DFT results

crystal & symmetry & case & theory & remark & result \\
\hline
Ru & P6$_{3}$/mmc & vacancy on the Ru site at the edge ⟨a⟩ dislocation gliding on {1-100}, b = 1/3⟨11-20⟩, line direction [0001], slip plane (1-100), one defect per 8.5 Å of dislocation line & DFT (PBEsol) & - & separation between the most favourable binding site and the centre of the dislocation core 0.6 Å \\
Cu & Fm-3m & interstitial Cu at the 1/2⟨110⟩ edge dislocation, Burgers vector 1/2⟨110⟩, line along ⟨112⟩, glide plane (111), one defect per 8.7 Å of line & DFT (PBEsol) & - & separation between the most favourable binding site and the centre of the dislocation core 3.8 Å; percentage excess in Voronoi volume at its preferred site in the pristine core 2.6 % \\
W & Im-3m & interstitial W at the 1/2⟨111⟩ edge dislocation, Burgers vector 1/2⟨111⟩, line along ⟨112⟩, glide plane (110), one defect per 7.7 Å of line & DFT (PBEsol) & - & separation between the most favourable binding site and the centre of the dislocation core 1.8 Å; percentage excess in Voronoi volume at its preferred site in the pristine core 12.9 % \\
Si & Fd-3m & Si vacancy at the 90° Shockley partial dislocation, Burgers vector 1/6⟨112⟩, line along ⟨110⟩, glide plane (111), core structure: glide set, with the single-period reconstruction, one defect per 15.4 Å of line & DFT (r2SCAN) & - & distance of the lowest-energy site from the dislocation core centre, charge state 0 1.4 Å; excess Voronoi volume, in the undecorated dislocation core, of the lowest-energy site for defect charge 0 -1.2 % \\
gallium arsenide GaAs & F-43m & V_Ga defect at the 90° Shockley partial with Ga core, Burgers vector 1/6⟨112⟩, line along ⟨110⟩, glide plane (111), core structure: glide set, with the double-period reconstruction, one defect per 16.0 Å of line & DFT (r2SCAN) & - & distance of the lowest-energy site from the dislocation core centre, charge state +1 0.9 Å; excess Voronoi volume, in the undecorated dislocation core, of the lowest-energy site for defect charge +1 -0.3 % \\
SiC & P6$_{3}$mc & Si vacancy at the Si-core 30° Shockley partial in the basal plane, 4H polytype, Burgers vector 1/3⟨1-100⟩, line along ⟨11-20⟩, glide plane (0001), core structure: glide set, with its core atoms paired along the line, one defect per 12.3 Å of line & DFT (r2SCAN) & a neighbour fills the vacancy at the core or in the bulk & distance of the lowest-energy site from the dislocation core centre, charge state +1 1.7 Å \\
C & Fd-3m & C vacancy at the perfect 60° dislocation, Burgers vector 1/2⟨110⟩, line along ⟨110⟩, glide plane (111), core structure: glide set, with a 5/7 ring and its core atoms paired along the line, one defect per 10.1 Å of line & DFT (r2SCAN) & - & distance of the lowest-energy site from the dislocation core centre, charge state 0 2.6 Å; excess Voronoi volume, in the undecorated dislocation core, of the lowest-energy site for defect charge 0 -0.3 % \\
gallium nitride GaN & P6$_{3}$mc & Ga vacancy at the pure-edge threading dislocation with b = a, Burgers vector 1/3⟨11-20⟩, line along [0001], glide plane (1-100), core structure: 5/7 ring, one defect per 10.4 Å of line & DFT (r2SCAN) & - & distance of the lowest-energy site from the dislocation core centre, charge state +1 1.2 Å \\